Simulation summary

cubic perovskite BaSiO3 [Pm-3m]
functional: DFT (LDA)
calculated smallest direct gap: 1.571 eV

ordered BeS0.5Se0.5 [I-42d, no. 122], biaxial ε∥ = -3%, (100) plane
functional: DD-RSH-CAM
calculated smallest direct gap: 3.772 eV